Relaxed structures from a DFT study of an N vacancy near the interface of SiO2 on GaN(1-100)

They can include metastable forms and reference structures, such as a clean host or a free molecule. Learned potentials proposed many of the starting structures, and made any amorphous part.

A periodic cell (Ga160H8N159O140Si70, charge -2, net moment 1 μB), relaxed in HSE06:
537
Lattice="12.7344 10.3688 0 -12.7344 10.3688 0 -0.7418 0.9081 25.2844" pbc="T T T"
N -1.844 4.703 0.428
N -1.842 15.073 0.415
Ga -1.829 2.729 0.604
N 4.577 4.844 0.642
Ga -1.804 7.935 0.647
Ga 1.394 8.046 0.611
N -1.885 9.891 0.639
N -11.273 10.041 0.602
N 1.467 10.038 0.6
Ga -1.83 13.098 0.589
N 4.571 15.21 0.631
Ga 1.392 18.419 0.61
Ga 1.402 2.8 0.694
N -5.026 4.613 0.703
N 1.396 4.752 0.676
Ga -5.005 8.021 0.682
Ga 7.741 8.021 0.697
N 10.853 9.889 0.651
Ga 1.405 13.165 0.684
N -5.021 14.985 0.697
N 1.395 15.119 0.669
Ga -1.801 18.304 0.655
Ga -8.19 8.062 0.8
Ga 4.556 8.06 0.806
N -8.117 10.018 0.822
N 4.627 10.016 0.825
Ga -8.143 13.255 0.81
Ga 4.596 13.252 0.806
N -5.043 9.992 0.895
N 7.701 9.99 0.904
Ga -5.006 13.072 0.94
Ga 7.734 13.068 0.945
Ga -0.215 0.242 1.505
Ga -3.402 5.366 1.55
Ga -0.252 5.427 1.48
Ga -0.215 10.61 1.493
Ga -3.397 15.735 1.547
Ga -0.252 15.795 1.473
N -0.223 2.191 1.579
Ga 2.968 5.485 1.604
N -3.403 7.315 1.604
N -0.187 7.38 1.578
N -0.224 12.561 1.565
Ga 2.966 15.852 1.597
N -3.39 17.684 1.626
N -0.184 17.748 1.587
Ga -6.568 5.43 1.656
Ga 6.172 5.431 1.661
N -6.583 7.374 1.672
N 2.925 7.426 1.667
N 6.166 7.374 1.683
Ga -3.392 10.586 1.712
Ga 9.348 10.583 1.728
Ga -9.75 10.657 1.694
Ga 2.99 10.654 1.691
N -3.333 12.531 1.715
N 9.404 12.527 1.728
N -9.754 12.607 1.686
N 2.983 12.606 1.678
N 2.917 17.795 1.67
Ga -6.591 10.643 1.831
Ga 6.151 10.64 1.837
N -6.623 12.581 1.832
N 6.115 12.578 1.831
N -0.231 4.789 3.349
N -0.232 15.159 3.345
Ga -0.225 2.827 3.424
N -3.392 4.776 3.413
N 2.972 4.814 3.436
Ga -3.399 7.975 3.443
Ga -0.205 8.01 3.415
N -0.208 9.977 3.362
Ga -0.225 13.196 3.41
N -3.39 15.15 3.414
N 2.97 15.182 3.43
Ga -0.205 18.379 3.427
N -0.208 20.343 3.375
Ga -3.363 2.824 3.527
Ga 2.964 2.86 3.51
Ga -9.797 8.029 3.502
Ga -6.588 8.004 3.511
Ga 2.948 8.028 3.498
Ga 6.166 8.004 3.523
Ga 9.35 7.974 3.471
N -3.393 9.935 3.506
N 9.352 9.932 3.525
N -9.772 9.987 3.495
N 2.972 9.987 3.492
Ga -3.368 13.197 3.515
Ga 2.969 13.226 3.502
N -6.581 15.175 3.495
N 6.149 15.173 3.489
N -6.596 9.954 3.597
N 6.154 9.953 3.605
Ga -6.59 13.227 3.609
Ga 6.152 13.224 3.609
Ga -1.794 5.422 4.346
Ga 1.351 5.434 4.347
N -1.794 7.371 4.34
Ga -1.792 15.792 4.347
Ga 1.351 15.8 4.34
N -1.774 2.182 4.41
N 1.355 2.209 4.38
Ga -4.97 5.424 4.391
Ga 4.546 5.447 4.41
N -8.201 7.391 4.415
N -4.988 7.369 4.389
N 1.359 7.385 4.385
N 4.551 7.392 4.408
N 7.766 7.372 4.423
Ga -11.384 10.623 4.375
Ga -4.973 10.604 4.441
Ga -1.779 10.598 4.362
Ga 1.355 10.62 4.363
Ga 10.962 10.594 4.387
N -4.963 12.564 4.438
N -1.777 12.557 4.394
N 1.357 12.579 4.365
N 7.775 12.558 4.447
Ga -4.968 15.796 4.398
Ga 4.545 15.814 4.402
N -1.778 17.742 4.386
N 1.353 17.752 4.407
Ga -8.199 10.622 4.458
Ga 4.545 10.62 4.457
Ga 7.771 10.598 4.462
N -8.2 12.577 4.457
N 4.539 12.576 4.45
Ga -1.794 2.831 6.244
Ga 1.361 2.841 6.228
N -4.977 4.784 6.224
N -1.805 4.783 6.188
N 1.363 4.794 6.189
N 4.557 4.799 6.24
Ga -5.001 8.014 6.228
Ga -1.809 8.011 6.183
Ga 1.375 8.016 6.23
N -11.368 9.975 6.207
N -1.8 9.97 6.189
N 1.371 9.978 6.193
N 10.952 9.963 6.222
Ga -1.8 13.205 6.226
Ga 1.364 13.206 6.212
N -4.978 15.162 6.232
N -1.802 15.162 6.192
N 1.363 15.163 6.183
N 4.558 15.165 6.231
Ga -1.781 18.379 6.239
Ga 1.369 18.389 6.249
Ga -8.196 8.02 6.264
Ga 4.56 8.02 6.257
Ga 7.757 8.012 6.272
N -8.195 9.971 6.265
N -4.993 9.968 6.252
N 4.556 9.972 6.263
N 7.762 9.963 6.278
Ga -8.188 13.217 6.281
Ga -4.976 13.208 6.269
Ga 4.557 13.21 6.274
Ga 7.769 13.2 6.279
Ga -0.224 5.429 7.147
N -3.404 7.374 7.087
N -0.23 7.376 7.087
Ga -3.385 10.614 7.133
Ga -0.217 10.611 7.124
N -9.788 12.567 7.149
N -0.219 12.569 7.128
N 2.952 12.566 7.131
Ga -0.218 15.797 7.144
Ga 2.951 15.799 7.137
N -0.216 2.19 7.155
Ga -3.379 5.424 7.155
Ga 2.946 5.441 7.155
N -6.598 7.379 7.153
N 2.974 7.389 7.151
N 6.151 7.384 7.178
Ga -9.79 10.614 7.164
Ga -6.59 10.612 7.159
Ga 2.953 10.608 7.154
Ga 6.152 10.604 7.176
Ga 9.366 10.605 7.167
N -6.577 12.571 7.161
N -3.384 12.572 7.165
N 6.164 12.563 7.162
N 9.358 12.559 7.184
Ga -6.578 15.802 7.167
Ga -3.382 15.793 7.159
Ga 6.164 15.795 7.152
N -3.368 17.745 7.16
N -0.199 17.749 7.194
N 2.948 17.752 7.191
Ga -0.205 20.976 7.161
Ga -3.406 8.022 8.922
Ga -0.239 8.012 8.931
N -3.408 9.984 8.948
N -0.23 9.975 8.933
Ga -0.224 2.845 8.992
N -3.38 4.78 8.991
N -0.231 4.786 8.979
N 2.948 4.795 8.979
Ga -6.6 8.015 9.002
Ga 2.965 8.023 9.027
Ga 6.132 8.01 9.041
N -9.781 9.966 8.981
N -6.597 9.967 8.972
N 2.969 9.975 8.969
N 6.152 9.962 8.992
N 9.364 9.97 8.992
Ga -9.782 13.217 8.982
Ga -6.579 13.218 8.999
Ga -3.4 13.208 9.015
Ga -0.226 13.205 8.963
Ga 2.968 13.194 8.965
Ga 6.17 13.201 9
Ga 9.354 13.207 9.034
N -6.574 15.17 8.999
N -3.389 15.159 8.994
N -0.221 15.162 8.976
N 2.96 15.155 8.96
N 6.172 15.156 8.984
Ga -3.362 18.382 9.001
N -0.197 20.33 8.985
Ga -0.174 18.38 9.056
Ga 2.954 18.389 9.055
N -4.985 7.361 9.838
N -1.852 7.367 9.783
N 1.354 7.387 9.793
N 1.366 12.55 9.826
N 1.367 2.187 9.875
Ga -4.957 5.407 9.93
Ga 4.538 5.448 9.91
Ga 1.345 5.472 9.935
N 7.77 7.363 9.88
Ga -11.35 10.594 9.937
Ga -8.187 10.598 9.902
Ga -5.001 10.626 9.866
Ga -1.805 10.62 9.867
Ga 1.362 10.577 9.887
Ga 4.548 10.568 9.93
Ga 7.745 10.618 9.887
Ga 10.959 10.618 9.913
N 4.571 12.539 9.863
N -8.173 12.555 9.867
N -5 12.585 9.943
N -1.805 12.585 9.911
Ga -4.975 15.777 9.948
Ga 1.373 15.797 9.906
Ga 4.562 15.796 9.873
N -1.771 17.721 9.941
N -1.794 2.206 9.955
Ga -1.796 5.437 9.968
N -8.19 7.379 9.968
N 4.544 7.398 10.015
N 7.747 12.575 9.952
Ga -1.804 15.764 9.951
N 1.406 17.745 10.066
Ga -4.907 8.031 11.631
Ga -1.625 8.019 11.642
Ga 1.378 13.169 11.631
Ga 1.368 2.937 11.659
N 4.549 4.808 11.703
Ga 0.951 7.962 11.717
Ga 7.799 8.029 11.678
N -11.327 9.904 11.738
N -8.2 9.947 11.709
N 1.368 9.939 11.671
N 4.552 9.936 11.749
N 10.976 9.933 11.71
N -5.019 9.978 11.661
N -1.841 10.01 11.661
N 7.75 9.978 11.684
Ga -8.196 13.24 11.67
Ga 4.561 13.182 11.67
N 4.574 15.149 11.669
N 1.37 15.153 11.706
Ga -1.747 2.905 11.803
N -4.928 4.782 11.787
N -1.777 4.844 11.834
N 1.329 4.888 11.769
Ga -8.14 8.015 11.833
Ga -5.027 13.209 11.811
Ga -1.788 13.17 11.774
Ga 7.739 13.209 11.816
N -4.952 15.149 11.801
N -1.822 15.134 11.798
Ga -1.743 18.357 11.762
Ga 4.576 7.993 11.954
Ga 1.437 18.358 12.001
N 2.959 12.544 12.507
N -9.79 12.588 12.51
N -0.146 2.107 12.607
N -6.461 7.331 12.579
N -3.336 7.445 12.608
Ga -6.603 10.546 12.643
Ga -3.413 10.577 12.578
Ga 9.362 10.595 12.578
N -0.165 12.437 12.608
N -3.411 12.519 12.638
N 9.369 12.527 12.633
Ga 2.994 15.738 12.645
Ga 6.167 15.742 12.636
N -3.36 17.783 12.65
Ga 2.945 5.509 12.735
N 6.325 7.332 12.686
Ga -0.225 10.395 12.654
Ga 2.915 10.508 12.694
Ga 6.148 10.529 12.682
Ga -9.768 10.615 12.699
N -6.647 12.506 12.716
N 6.117 12.504 12.728
Ga -0.2 15.684 12.74
Ga -6.604 15.76 12.674
Ga -0.175 20.894 12.67
Ga -3.346 5.473 12.8
Ga -3.387 15.799 12.803
N -0.202 17.645 12.885
Ga -0.211 5.583 13.03
N 3.125 17.703 13.098
N 3.445 7.262 13.334
H -3.384 12.8 13.617
H 9.382 12.794 13.618
O -0.205 9.085 13.991
Si 2.905 13.179 14.139
O 2.874 14.767 14.14
O 2.829 4.418 14.168
Si -6.332 7.97 14.217
Si -3.454 8.165 14.231
O -6.636 9.536 14.164
O 6.202 9.545 14.216
O -3.482 9.763 14.18
O 9.294 9.784 14.177
H -9.817 10.244 14.174
H 2.834 10.226 14.191
Si 0.052 13.057 14.222
Si -9.848 13.213 14.156
O -0.201 14.635 14.235
O -6.741 14.764 14.191
O 5.972 14.782 14.168
Si -3.415 18.561 14.247
O -0.131 19.933 14.232
Si 0.054 2.671 14.251
O -0.243 4.215 14.301
Si 6.49 7.974 14.332
Si -6.982 13.197 14.321
Si 5.768 13.21 14.324
Si -0.61 7.599 14.527
Si -0.506 18.406 14.485
O -3.38 5.033 14.588
O -3.303 15.397 14.587
O 1.531 2.219 14.785
O -4.879 7.621 14.837
O 1.524 12.621 14.775
O -8.461 12.711 14.808
O 4.291 12.699 14.807
O -7.484 7.078 14.923
O 7.967 7.642 14.935
Si 3.67 17.818 14.868
O -2.041 18.101 14.933
Si 3.86 7.402 15.005
O -2.182 7.637 15.041
O -1.022 1.777 15.068
O -1.033 12.196 15.062
O 5.462 7.109 15.209
O -6.071 12.515 15.438
O 6.692 12.584 15.46
O -9.034 8.878 15.681
O 0.239 17.71 15.734
O 3.802 8.878 15.761
O 2.919 16.771 15.842
O 0.123 7.214 15.918
O 3.042 6.395 15.983
Si -3.388 15.057 16.149
Si -3.394 4.697 16.153
O -2.455 3.418 16.449
O -2.369 13.861 16.523
O -4.839 14.489 16.547
Si -1.404 2.238 16.556
O -4.858 4.2 16.629
Si -1.366 12.633 16.574
Si -5.484 13.058 16.831
Si 7.246 13.119 16.871
O -4.513 11.832 17.166
O 8.199 11.886 17.224
O -0.077 2.767 17.299
O -2.979 5.79 17.279
Si -8.814 9.131 17.278
Si 3.964 9.159 17.345
O 0.006 13.102 17.27
O -3.103 16.197 17.261
Si 0.141 17.911 17.349
O -1.964 11.387 17.403
O 10.741 11.356 17.391
Si 0.151 7.534 17.486
Si 2.83 16.748 17.467
Si 2.888 6.423 17.592
O 0.452 9.123 17.614
O -9.91 10.266 17.644
O 0.435 19.486 17.564
O 2.845 10.288 17.687
O 1.287 16.917 17.919
O -9.079 7.681 17.968
O -7.428 9.601 18.002
O 1.345 6.588 18.053
O 3.697 7.737 18.09
O 5.337 9.654 18.075
O -6.467 13.301 18.077
O 6.238 13.323 18.104
Si -3.374 11.429 18.189
Si 9.359 11.475 18.217
O 3.453 15.435 18.17
O -1.212 17.608 18.157
O 3.524 5.117 18.303
O -1.179 7.26 18.35
Si -11.277 9.97 18.456
Si 1.48 9.981 18.495
Si -2.594 16.906 18.607
Si -2.562 6.497 18.66
Si 0.437 2.504 18.798
O -3.685 10.002 18.796
Si 0.43 12.87 18.805
O 9.012 10.084 18.879
O 1.698 3.425 19.028
O -11.927 11.322 18.994
O 0.827 11.335 19.041
O -3.763 7.476 19.129
O 1.637 13.84 19.116
O -3.747 17.921 19.101
O -3.312 12.588 19.32
O 9.505 12.657 19.315
Si 3.12 4.002 19.401
Si 3.101 14.381 19.357
Si -6.975 12.906 19.546
O 4.126 13.149 19.451
O -8.56 13.163 19.495
Si -7.078 9.824 19.593
Si 5.715 12.914 19.563
O 1.865 9.045 19.729
Si 5.66 9.841 19.668
O 1.852 19.392 19.68
Si -4.153 8.869 19.824
O -6.661 11.361 19.844
O -0.776 13.291 19.774
O -0.689 2.921 19.863
Si 8.579 8.905 19.863
O 6.049 11.387 19.922
O -2.302 15.994 19.94
O -2.299 5.56 19.979
O -5.769 8.951 20.031
O 6.97 8.97 20.107
Si -2.14 12.757 20.424
Si -2.084 2.391 20.453
O -8.395 9.545 20.519
O 4.351 9.525 20.593
Si -9.803 8.784 20.833
O -6.285 13.754 20.752
O 6.37 13.788 20.767
O 3.117 15.057 20.816
O 3.043 4.634 20.882
O 3.297 7.205 20.947
Si 2.938 8.759 20.872
O 3.309 17.607 20.923
O -1.848 11.28 20.972
O 10.894 11.26 20.962
O -4.581 15.716 21.149
O -4.567 5.296 21.193
O 5.432 5.744 21.228
O -3.292 9.078 21.199
O 9.456 9.062 21.233
O 5.477 16.194 21.231
Si -2.98 15.458 21.317
Si -2.967 5.044 21.36
O -2.623 3.467 21.524
O -2.658 13.874 21.463
Si -6.042 15.139 21.543
Si 3.878 16.26 21.532
Si 3.839 5.845 21.556
Si 6.681 15.153 21.561
O -0.665 8.989 21.783
Si -2.017 9.902 21.792
O -0.654 19.355 21.789
Si -2.005 20.268 21.807
O -10.653 9.173 22.142
O 2.078 9.134 22.181
O -2.389 5.735 22.74
O -2.401 16.127 22.711
Si 0.591 9.286 22.799
Si 0.605 19.67 22.794
O 3.468 5.777 23.141
O -12.412 10.884 23.118
O 0.323 10.872 23.122
O 3.488 16.166 23.111
O -6.009 15.052 23.167
O 6.676 15.053 23.184
O -2.217 10.413 23.307
O 10.534 10.422 23.318
O 8.218 11.044 23.83
O -4.526 11.054 23.822
O -10.107 11.279 23.848
O 2.636 11.274 23.848
O -7.312 11.087 23.885
O 5.435 11.083 23.891
O -4.467 6.599 23.953
O -4.464 16.988 23.955
Si -2.862 6.455 24.119
O -7.106 6.829 24.14
O 5.628 6.81 24.121
Si -2.859 16.834 24.106
O 0.545 8.43 24.162
O 0.572 18.812 24.155
Si -5.842 5.858 24.263
Si -2.991 11.402 24.282
Si 9.75 11.402 24.294
Si -11.64 11.668 24.268
Si 1.101 11.66 24.265
Si -5.83 16.227 24.252
O -2.64 2.595 24.378
O 0.782 2.859 24.374
Si 4.041 6.62 24.381
O -2.301 7.915 24.371
H -5.709 8.749 24.449
O -2.642 12.963 24.361
O 0.788 13.221 24.365
Si 4.039 16.994 24.372
O -2.287 18.288 24.375
O -9.26 8.101 24.519
O 3.49 8.101 24.525
H 7.035 8.735 24.466
Si -5.878 11.546 24.542
Si 6.868 11.542 24.549
Si -8.706 11.683 24.504
Si 4.037 11.678 24.505
O 4.085 13.27 24.549
O -8.659 13.275 24.551
O -5.788 13.116 24.661
O 6.967 13.112 24.665
H 0.686 5.997 24.996
H 0.685 16.365 24.989
